V6Cr2Mo3In (Immm, no. 71) (at 9 GPa) was studied in r2SCAN+SOC, where its density of states within about 0.4 eV of the Fermi level equals 0.739 states/eV per atom. Within DFT (r2SCAN), Nb2P (Pnma, no. 62) is found to have a density of states within about 0.4 eV of the Fermi level of 0.571 states/eV per atom. Within DFT-PBEsol, NiGe4 (P3121, no. 152) (+2% biaxial strain in the (0001) plane) is found to have a density of states within about 0.4 eV of the Fermi level of 0.379 states/eV per atom, an energy relative to the unstrained cell of 6.672 meV/atom and a mean in-plane stress, positive in tension of 3.298 GPa. Within AM05, Ca2Ni6Cu3Ag (Imm2, no. 44) is found to have a density of states within about 0.4 eV of the Fermi level of 1.062 states/eV per atom.